DFT results

YGaAl2 (P4/mmm, No. 123) | MACE-MPA-0 (machine-learned potential) | B0 68 GPa
Y2TaNbO8 (P2, No. 3) | DFT-PBEsol | hole conductivity effective mass (directional harmonic mean) 1.759 mₑ | Hill-averaged shear modulus GH 72.26 GPa | Young's modulus E in the Hill approximation 188.4 GPa | largest normal-mode wavenumber at the simulation cell's Brillouin-zone center 797.5 cm^-1 | formation energy referenced to the P2/c phases of YTaO4 and YNbO4 0.153 meV atom⁻¹ | ν (Hill average) 0.304
high-temperature hexagonal BaAl2O4 | HSE06+BSE | RI at 589 nm (incl. excitons) 1.792 [experiment: BaAl2O4 (P63): refractive index 1.683 (at 589 nm)]
ordered Sn0.5Ge0.5 (P-3m1, No. 164) | vdW-DF3-opt1 | V/N 28.5 A^3/atom
HgZnSn2Sb4 (I-4) | PET-OMat-S (machine-learned potential) | E_form 0.00 eV/atom
Y2CuZnAs2O2 (P-4m2) | vdW-DF3-opt2 | calculated VBM–CBM gap 0.00 eV
Ba2PbF6 (Immm, No. 71) | SevenNet-l3i5+D3(BJ) (machine-learned potential) | V/N 19.4 A^3/atom
HfTeSe2S2 (P-1) | rev-vdW-DF2 | calculated Eg^dir 0.769 eV
Y2SiS (P4/mmm) | PET-OMAD-S (machine-learned potential) | E_form -1.49 eV/atom
zincblende GaN (F-43m, No. 216) | DFT (r2SCAN) | Tr(κL)/3 at 300 K 222.4 W m⁻¹ K⁻¹ | Tr(κL)/3 at 300 K with zero isotopic mass variance 320.7 W m⁻¹ K⁻¹ [experiment: GaN (P63mc): thermal conductivity 2.3 W/(cm K) (bulk)]
YZn2AlSi (Imm2, No. 44) | optB86b-vdW | density of states N(E) averaged over approximately EF ± 0.2 eV 0.346 states/eV per atom
ZnNiH3 (Pm-3m) | MS1 | density of states N(E) averaged over approximately EF ± 0.2 eV 0.273 states/eV per atom
SrCaMo2O8 (I-4, No. 82) | r2SCAN-L | V/N 13.8 A^3/atom
Mo2ReSSe5 (Cm, No. 8), -2.4% biaxial strain parallel to (001) | rVV10 (remark: doubtful: the cell may not be fully relaxed; without LO-TO splitting) | highest Γ-point phonon frequency 362 cm^-1
ordered AlAs0.75Sb0.25 (P-4m2, No. 115) | DFT (LDA) (remark: doubtful: it includes the strain energy of another functional's geometry) | E_form -0.36 eV/atom
Nb4PdAg (Cmmm, No. 65) | hybrid DFT (HSE06) | E_form -0.11 eV/atom